{"formula": "monoclinic PbGe3Te4", "sg": "No. 8", "case": "neutral Pb on the Te site (site 2 of 3), 24-atom cell, from the pure elements", "xc": "AM05", "remark": "doubtful: it includes the strain energy of another functional's geometry", "E_f [eV]": 1.62}
{"formula": "antiperovskite Y3TlC", "case": "In dopant on a Tl site, 1 in 8", "xc": "MACE-MPA-0 (machine-learned potential)", "ΔE_sub [eV]": -0.26}